Computed values

r2SCAN+rVV10 predicts that Mn4Fe3Sb3 (manganese iron antimonide) in No. 139 (remark: the magnetic order is undecided) has a magnetic moment of 0.29 μ_B/atom.

DFT-r2SCAN predicts that PdSc2O4 (palladium scandium oxide) in No. 60 has a magnetic moment of 0.00 μ_B/atom.

DFT-r2SCAN gives YAg3PdO4 (yttrium silver palladium oxide) in No. 129 a magnetic moment of 0.00 μ_B/atom.

DFT-r2SCAN predicts that LaMo3N5 (lanthanum molybdenum nitride) in No. 4 has a magnetic moment of 0.00 μ_B/atom.

r2SCAN+rVV10 predicts that B14F6Sr3 in No. 63 has a magnetic moment of 0.00 μ_B/atom.

DFT-r2SCAN gives Sr3Sc3Sb4 (strontium scandium antimonide) in No. 12 (remark: the magnetic order is undecided) a magnetic moment of 0.00 μ_B/atom.

DFT-r2SCAN predicts that Ag4Cu5O10 (silver copper oxide) in No. 10 has a magnetic moment of 0.00 μ_B/atom.

r2SCAN+rVV10 gives BaYAuSe3 in P21/m a magnetic moment of 0.00 μ_B/atom.

r2SCAN+rVV10 predicts that ErO6SeY in No. 15 (remark: 4f moments left out) has a magnetic moment of 0.00 μ_B/atom.

r2SCAN+rVV10 gives CoGaTaS5 (cobalt gallium tantalum sulfide) in No. 62 a magnetic moment of 0.00 μ_B/atom.

r2SCAN+U predicts that LiV2O3 in C2/m has a magnetic moment of 0.00 μ_B/atom.

DFT-r2SCAN predicts that WSi (tungsten silicide) in No. 221 has a magnetic moment of 0.00 μ_B/atom.